## InAl2GaAs2P2 (Cm)
DFT (LDA) results
remark: doubtful: it includes the strain energy of another functional's geometry
formation energy: -0.38 eV atom⁻¹

## Na5Co2S4Br (#107)
optPBE-vdW results
magnetic moment: 0.00 μB/atom

## AuSbSn (#166), on the lattice of CuSbSn
AM05 results
R(589 nm): 72.64 %
index of refraction at 589 nm: 2.388
extinction coefficient κ (λ = 589 nm): 4.841
index of refraction at 193 nm: 0.851
extinction coefficient κ (λ = 193 nm): 2.082

## Li6Cu2In (#71)
DFT-r2SCAN results
density of electronic states g(E) within roughly 0.2 eV on either side of the Fermi level: 0.336 states/eV per atom